With HSE06, we obtain for the Ni(Ge) defect in rutile GeO₂ (P4₂/mnm) (1 of 16 replaced) (remark: doubtful: it includes the strain energy of another functional's geometry) a substitution energy of 3.47 eV.

With WC, we obtain for the neutral Ga(Al) defect (site 2 of 2) in GaAl₃As₄ (I-42m) (relative to the pure elements, supercell of 32 atoms) (remark: doubtful: it includes the strain energy of another functional's geometry) an E_form of 0.30 eV.

With HSE12s+SOC, we obtain for YNi₂Cu₄ (I4/mmm) a D(E) averaged from about 0.2 eV below to about 0.2 eV above EF of 0.323 states/eV per atom.

With r2SCAN, we obtain for a neutral Pd vacancy in Nb3Pd2 (I4/mmm) (25-atom cell) a D(E) averaged from about 0.4 eV below to about 0.4 eV above EF of 0.765 states/eV per atom.

Calculations on AuAg₅ (P4/mmm) with PET-OMAD-S (machine-learned potential) yield an average volume per atom of 16.6 Å³/atom.

With r2SCAN, we obtain for AgCuAl (P2₁/m) an average volume per atom of 14.5 Å³/atom.

Calculations on a (101)-oriented Zr₄CuAs surface (P4/mcc) (t_film = 8.3 Å) with LDA (remark: doubtful: it includes the strain energy of another functional's geometry) yield a surface energy γ of 2.01 J m⁻².

With r2SCAN, we obtain for the Na(Fe) defect in FeSi₂ (P4/mmm) (5.56% Na substitution) an a-axis lattice constant of 2.696 Å, a cell length c of 5.134 Å, a doped-site bond distance d_avg, averaged over the 8 nearest neighbours of 2.496 Å and a change in average atomic volume of 1.744 %.

With r2SCAN, we obtain for the Pt(Au) defect (14-fold site) in BaAu₈Zn₄ (C2/m) (1 of 16 replaced) a D(E) averaged from about 0.4 eV below to about 0.4 eV above EF of 0.275 states/eV per atom.

Calculations on Ba₂SiS₄ (Ama2) with mBJ yield a computed max. energy gap near EF of 4.257 eV and a computed ε(lowest unoccupied) − ε(highest occupied) of 4.257 eV.

With PBEsol, we obtain for a (100)-oriented Ru₂PtCuAl₂ surface (Cmmm) (t_film = 8.3 Å) a surface energy γ of 2.37 J m⁻².

Calculations on a (100)-oriented WFeIr₂ surface (I4/mmm) (t_film = 5.7 Å) with PBEsol yield a D(E) averaged from about 0.2 eV below to about 0.2 eV above EF of 1.162 states/eV per atom, a DOS spin polarization near EF of -5.79 % and a highest spin magnetic moment among all atomic sites of 2.776 Bohr magnetons.

Calculations on a (11-20)-oriented Cd₄SnS₃Te₂ surface (R3m) (t_film = 8.3 Å) with PBEsol yield a valence band maximum below the vacuum level of 5.31 eV.

With r²SCAN+rVV10+SOC, we obtain for a (001)-oriented BaTiO₃ surface (P2₁/m) (t_film = 18.9 Å) a valence band maximum below the vacuum level of 5.45 eV.

Calculations on P substituting for As in In3Al2AsSb4 (I-4m2) (1 in 5) with HSE06 yield a computed max. energy gap near EF of 0.661 eV and a computed ε(lowest unoccupied) − ε(highest occupied) of 0.661 eV.

Calculations on the Au(Ag) defect (site 2 of 4) in AgVO₃ (P1) (1 of 8 replaced) with GAM (remark: doubtful: it includes the strain energy of another functional's geometry) yield a substitution energy of 1.15 eV.

With HSE06+D3(BJ), we obtain for an isolated sheet of Ga₂S₂Te (R-3m) (2 ML) a computed energy band gap of 0.00 eV.

With r²SCAN+rVV10, we obtain for a (010)-oriented BeGeN₂ surface (Pna2₁) (t_film = 11.8 Å) an electron affinity χ of 3.34 eV.

With PBEsol, we obtain for Ca₃Au₈Si₃ (P-1) an a-axis lattice constant of 4.487 Å, a b-axis lattice constant of 8.243 Å and a cell length c of 8.452 Å.

Calculations on a slab model of the (100) surface of YMn₂GeSi (approximately 8 Å thick, with Cr on the outermost Mn sites) with r2SCAN (remark: doubtful) yield a work function φ of 4.24 eV.

With WC, we obtain for a (110)-oriented V₂CoPd surface (P4/mmm) (t_film = 5.5 Å) a D(E) averaged from about 0.2 eV below to about 0.2 eV above EF of 1.141 states/eV per atom.

Calculations on CrPdAu₂ (P4/mmm) with SevenNet-l3i5 (machine-learned potential) (remark: doubtful: it relaxed to a cell whose proportions differ from the given one's by over 8%) yield a VRH shear modulus G of 36.97 GPa, an E_Hill of 101.8 GPa, an elastic stiffness coefficient c11 of 176.8 GPa, an elastic stiffness coefficient c12 of 102.7 GPa, an elastic stiffness coefficient c13 of 131.6 GPa and an elastic stiffness coefficient c33 of 158.8 GPa.

Calculations on an isolated sheet of C₃NH₅Br with r2SCAN yield an electron affinity χ of 2.80 eV.

With r2SCAN, we obtain for a (001)-oriented Mn₂Ge surface (I4/mmm) (t_film = 18.4 Å) a D(E) averaged from about 0.2 eV below to about 0.2 eV above EF of 0.584 states/eV per atom, a DOS spin polarization near EF of 25.09 % and a highest spin magnetic moment among all atomic sites of 3.146 Bohr magnetons.